Relaxed structures from a DFT study of GaMe3 adsorbed on Ge(111), with one Cl on each top Ge atom

They can include metastable forms and reference structures, such as a clean host or a free molecule. Learned potentials proposed many of the starting structures, and made any amorphous part.

A slab (C3Cl9GaGe54H18), relaxed in r2SCAN+rVV10 with the first 27 atoms held:
85
Lattice="11.9997 0 0 -5.9999 10.3921 0 0 0 32" pbc="T T F"
H 0 0 5
H 4 0 5
H 8 0 5
H -2 3.464 5
H 2 3.464 5
H 6 3.464 5
H -4 6.928 5
H 0 6.928 5
H 4 6.928 5
Ge 0 0 6.541
Ge 4 0 6.541
Ge 8 0 6.541
Ge -2 3.464 6.541
Ge 2 3.464 6.541
Ge 6 3.464 6.541
Ge -4 6.928 6.541
Ge 0 6.928 6.541
Ge 4 6.928 6.541
Ge 0 2.309 7.357
Ge 4 2.309 7.357
Ge 8 2.309 7.357
Ge -2 5.773 7.357
Ge 2 5.773 7.357
Ge 6 5.773 7.357
Ge -4 9.237 7.357
Ge 0 9.237 7.357
Ge 4 9.237 7.357
Ge 0.003 2.307 9.794
Ge 4.003 2.307 9.793
Ge 8.003 2.306 9.793
Ge -1.996 5.771 9.793
Ge 2.002 5.772 9.793
Ge 6.003 5.771 9.792
Ge -3.996 9.236 9.793
Ge 0.003 9.235 9.793
Ge 4.002 9.236 9.793
Ge 2.004 1.152 10.615
Ge 6.004 1.151 10.615
Ge 10.005 1.152 10.615
Ge 0.005 4.615 10.615
Ge 4.004 4.616 10.61
Ge 8.005 4.615 10.61
Ge -1.995 8.08 10.615
Ge 2.004 8.08 10.615
Ge 6.005 8.08 10.61
Ge 6.006 1.149 13.064
Ge 2.005 1.151 13.064
Ge 10.006 1.151 13.064
Ge 0.006 4.615 13.064
Ge 4.004 4.614 13.057
Ge 8.008 4.614 13.057
Ge -1.993 8.08 13.064
Ge 2.005 8.079 13.065
Ge 6.006 8.081 13.057
Ge -1.992 3.46 13.842
Ge 2.008 3.459 13.842
Ge 6.007 3.461 13.831
Ge -3.994 6.922 13.831
Ge 0.008 6.922 13.844
Ge 4.009 6.922 13.832
Ge -5.993 10.387 13.842
Ge -1.993 10.388 13.844
Ge 2.008 10.388 13.844
Cl -1.994 3.466 15.995
Cl 2.024 3.458 15.996
Cl 5.997 3.47 15.988
Cl 0.014 6.918 15.998
Cl 4.032 6.927 15.989
Cl 8.007 6.899 15.988
Cl -1.992 10.385 15.998
Cl 2.013 10.388 15.998
Cl 6.006 10.374 15.996
H 7.997 4.3 18.157
H 3.775 4.771 18.153
H 6.293 8.201 18.158
H 4.761 3.49 18.878
C 7.846 5.036 18.949
Ga 6.021 5.759 18.891
H 8.617 5.803 18.862
H 4.686 7.986 18.873
C 4.482 4.542 18.953
C 5.736 7.701 18.954
H 7.992 4.513 19.899
H 3.949 4.687 19.898
H 6.122 8.087 19.902

A slab (C3Cl9GaGe54H18), relaxed in r2SCAN+rVV10 with the first 27 atoms held:
85
Lattice="11.9997 0 0 -5.9999 10.3921 0 0 0 32" pbc="T T F"
H 0 0 5
H 4 0 5
H 8 0 5
H -2 3.464 5
H 2 3.464 5
H 6 3.464 5
H -4 6.928 5
H 0 6.928 5
H 4 6.928 5
Ge 0 0 6.541
Ge 4 0 6.541
Ge 8 0 6.541
Ge -2 3.464 6.541
Ge 2 3.464 6.541
Ge 6 3.464 6.541
Ge -4 6.928 6.541
Ge 0 6.928 6.541
Ge 4 6.928 6.541
Ge 0 2.309 7.357
Ge 4 2.309 7.357
Ge 8 2.309 7.357
Ge -2 5.773 7.357
Ge 2 5.773 7.357
Ge 6 5.773 7.357
Ge -4 9.237 7.357
Ge 0 9.237 7.357
Ge 4 9.237 7.357
Ge 0.003 2.307 9.793
Ge 4.003 2.307 9.794
Ge 8.003 2.306 9.793
Ge -1.996 5.771 9.792
Ge 2.002 5.773 9.793
Ge 6.001 5.772 9.793
Ge -3.997 9.236 9.793
Ge 0.004 9.234 9.793
Ge 4.003 9.235 9.793
Ge 2.005 1.152 10.616
Ge 6.004 1.15 10.613
Ge 10.005 1.151 10.614
Ge 0.005 4.615 10.613
Ge 4.003 4.616 10.613
Ge 8.004 4.615 10.607
Ge -1.995 8.08 10.613
Ge 2.006 8.08 10.619
Ge 6.004 8.08 10.614
Ge 6.006 1.147 13.061
Ge 2.006 1.151 13.065
Ge 10.006 1.151 13.062
Ge 0.007 4.617 13.061
Ge 4.003 4.617 13.061
Ge 8.004 4.614 13.052
Ge -1.991 8.078 13.061
Ge 2.009 8.08 13.07
Ge 6.006 8.079 13.063
Ge -1.994 3.462 13.83
Ge 2.006 3.46 13.842
Ge 6.006 3.458 13.827
Ge -3.991 6.921 13.832
Ge 0.009 6.924 13.843
Ge 4.011 6.923 13.847
Ge -5.992 10.387 13.842
Ge -1.993 10.386 13.842
Ge 2.009 10.39 13.846
Cl 8.016 0.012 16
Cl 2.006 3.462 15.996
Cl 6.013 3.456 15.984
Cl 9.992 3.462 15.988
Cl -0.002 6.911 15.995
Cl 4.031 6.914 16
Cl 8.007 6.899 15.989
Cl -5.991 10.384 15.997
Cl -1.986 10.378 15.996
H 7.698 2.398 18.195
H 5.973 5.432 18.191
H -2.011 6.74 18.442
H -1.125 5.201 18.453
H 9.331 2.38 18.875
Ga 8.362 4.784 18.885
C -1.936 5.761 18.919
H 6.78 6.835 18.906
C 8.338 2.821 18.971
C 6.656 5.754 18.979
H 7.919 2.51 19.933
H 6.169 5.531 19.933
H -1.659 5.93 19.965

A slab (C3Cl9GaGe54H18), relaxed in r2SCAN+rVV10 with the first 27 atoms held:
85
Lattice="11.9997 0 0 -5.9999 10.3921 0 0 0 32" pbc="T T F"
H 0 0 5
H 4 0 5
H 8 0 5
H -2 3.464 5
H 2 3.464 5
H 6 3.464 5
H -4 6.928 5
H 0 6.928 5
H 4 6.928 5
Ge 0 0 6.541
Ge 4 0 6.541
Ge 8 0 6.541
Ge -2 3.464 6.541
Ge 2 3.464 6.541
Ge 6 3.464 6.541
Ge -4 6.928 6.541
Ge 0 6.928 6.541
Ge 4 6.928 6.541
Ge 0 2.309 7.357
Ge 4 2.309 7.357
Ge 8 2.309 7.357
Ge -2 5.773 7.357
Ge 2 5.773 7.357
Ge 6 5.773 7.357
Ge -4 9.237 7.357
Ge 0 9.237 7.357
Ge 4 9.237 7.357
Ge 0.003 2.308 9.793
Ge 4.003 2.307 9.793
Ge 8.002 2.308 9.793
Ge -1.997 5.771 9.794
Ge 2.003 5.77 9.793
Ge 6.003 5.771 9.793
Ge -3.996 9.236 9.793
Ge 0.003 9.235 9.793
Ge 4.003 9.235 9.792
Ge 2.005 1.152 10.615
Ge 6.004 1.151 10.616
Ge 10.003 1.152 10.61
Ge 0.004 4.616 10.616
Ge 4.005 4.615 10.615
Ge 8.005 4.616 10.616
Ge -1.995 8.079 10.616
Ge 2.004 8.079 10.61
Ge 6.006 8.08 10.61
Ge 2.007 1.152 13.064
Ge 6.005 1.151 13.065
Ge 10.005 1.153 13.057
Ge 0.006 4.615 13.065
Ge 4.006 4.614 13.065
Ge 8.006 4.615 13.064
Ge -1.994 8.079 13.064
Ge 2.004 8.078 13.057
Ge 6.008 8.078 13.057
Ge -1.992 3.459 13.843
Ge 2.007 3.46 13.844
Ge 6.008 3.46 13.844
Ge -3.993 6.923 13.842
Ge 0.008 6.924 13.843
Ge 4.009 6.926 13.831
Ge -5.995 10.387 13.831
Ge -1.993 10.386 13.844
Ge 2.009 10.386 13.832
Cl 11.99 0.003 15.988
Cl -1.983 3.445 15.996
Cl 2.011 3.461 15.998
Cl 6.016 3.456 15.998
Cl 0.02 6.932 15.996
Cl 4.033 6.936 15.988
Cl 8 6.922 15.996
Cl -1.991 10.382 15.998
Cl 2.015 10.361 15.989
H 9.713 1.271 18.164
H 2.068 7.728 18.166
H 6.3 8.283 18.168
H 5.32 6.973 18.847
H 11.328 1.075 18.865
C 5.581 8.027 18.948
H 1.429 9.229 18.858
Ga 4.025 9.223 18.887
C 10.283 0.776 18.953
C 2.21 8.474 18.951
H 9.9 1.154 19.905
H 2.073 7.959 19.907
H 6.093 8.16 19.907

A slab (C3Cl9GaGe54H18), relaxed in r2SCAN+rVV10 with the first 27 atoms held:
85
Lattice="11.9997 0 0 -5.9999 10.3921 0 0 0 32" pbc="T T F"
H 0 0 5
H 4 0 5
H 8 0 5
H -2 3.464 5
H 2 3.464 5
H 6 3.464 5
H -4 6.928 5
H 0 6.928 5
H 4 6.928 5
Ge 0 0 6.541
Ge 4 0 6.541
Ge 8 0 6.541
Ge -2 3.464 6.541
Ge 2 3.464 6.541
Ge 6 3.464 6.541
Ge -4 6.928 6.541
Ge 0 6.928 6.541
Ge 4 6.928 6.541
Ge 0 2.309 7.357
Ge 4 2.309 7.357
Ge 8 2.309 7.357
Ge -2 5.773 7.357
Ge 2 5.773 7.357
Ge 6 5.773 7.357
Ge -4 9.237 7.357
Ge 0 9.237 7.357
Ge 4 9.237 7.357
Ge 0.003 2.307 9.793
Ge 4.003 2.307 9.793
Ge 8.003 2.307 9.794
Ge -1.997 5.772 9.794
Ge 2.003 5.771 9.792
Ge 6.005 5.772 9.793
Ge -3.994 9.236 9.793
Ge 0.001 9.236 9.794
Ge 4.004 9.236 9.793
Ge 2.005 1.152 10.616
Ge 6.004 1.152 10.614
Ge 10.005 1.152 10.615
Ge 0.004 4.616 10.612
Ge 4.006 4.616 10.61
Ge 8.005 4.616 10.616
Ge -1.995 8.079 10.619
Ge 2.004 8.08 10.609
Ge 6.007 8.081 10.61
Ge 2.004 1.147 13.065
Ge 6.004 1.151 13.063
Ge 10.006 1.152 13.064
Ge 0.007 4.614 13.06
Ge 4.006 4.61 13.056
Ge 8.007 4.615 13.065
Ge -1.997 8.077 13.07
Ge 2 8.084 13.056
Ge 6.006 8.079 13.057
Ge -1.991 3.46 13.843
Ge 2.008 3.458 13.835
Ge 6.007 3.46 13.84
Ge 0.008 6.922 13.84
Ge 4.003 6.923 13.816
Ge 8.002 6.921 13.847
Ge -5.995 10.385 13.843
Ge -1.993 10.387 13.844
Ge 2.006 10.39 13.84
Cl -1.975 3.462 15.997
Cl 2.025 3.483 15.989
Cl 6.007 3.458 15.995
Cl 0.04 6.915 15.997
Cl 7.996 6.91 16.001
Cl 4.054 6.951 15.979
Cl -5.989 10.383 15.997
Cl -1.985 10.386 15.998
Cl 2.013 10.372 15.993
H 1.558 8.363 18.332
H 0.957 5.073 18.439
H 5.267 5.179 18.373
H 3.218 8.947 18.565
H 5.629 6.868 18.772
C 2.458 8.26 18.941
H 2.229 3.963 18.989
C 5.016 6.006 19.041
Ga 3.093 6.402 18.978
C 1.785 4.947 19.14
H 2.199 8.573 19.957
H 1.354 4.968 20.147
H 5.293 5.696 20.053
